formula & space group & case & functional & remark & E_surf [J/m2] \\
\hline
Au₅Ag₄Zn₄ & I4/m, No. 87 & (110) surface plane, 14.2 Å film & HSE06 & doubtful: it includes the strain energy of another functional's geometry & 0.95 \\
Sr₂AgBi & Fm3̄m, No. 225 & (110) surface plane, 5.6 Å film & optB86b-vdW & doubtful: it includes the strain energy of another functional's geometry & 0.64 \\
K₂HOCl & P2₁/m, No. 11 & (100) surface plane, 12.1 Å film & WC & doubtful: it includes the strain energy of another functional's geometry & 0.25 \\
TiNbMo₂N₄ & P6̄m2, No. 187 & (112̄0) surface plane, 4.3 Å film & PBEsol & - & 2.87 \\
Rb₂MgCl₂Br₂ & I4/mmm, No. 139 & (100) surface plane, 5.0 Å film & PET-MAD-S 1.6 (machine-learned potential) & - & 0.21 \\
PtPd₅GeSi₂ & Amm2, No. 38 & (010) surface plane, 22.3 Å film & PBEsol & - & 1.70 \\
Mn₂FePdNi₂ & P4mm, No. 99 & (110) surface plane, 7.7 Å film & BEEF-vdW & doubtful: it includes the strain energy of another functional's geometry & 1.66 \\
TiMoC₂ & R3̄m, No. 166 & (101̄0) surface plane, 4.4 Å film & PBEsol & - & 3.77 \\
TiVMoCo & P4mm & (110) surface, 4.3 Å film & LDA & doubtful: it includes the strain energy of another functional's geometry & 2.60 \\
Hf₂PdSi₂ & Immm, No. 71 & (100) surface plane, 3.8 Å film & HSE06 & doubtful: it includes the strain energy of another functional's geometry & 2.22 \\
CeTi₂O₆ & P3̄1m, No. 162 & (112̄0) surface plane, 10.1 Å film & HSE12 & doubtful: it includes the strain energy of another functional's geometry & 1.02 \\
Cr2As & P4/nmm & (100) surface, 7.0 Å film & PET-OMat-S (machine-learned potential) & - & 1.56 \\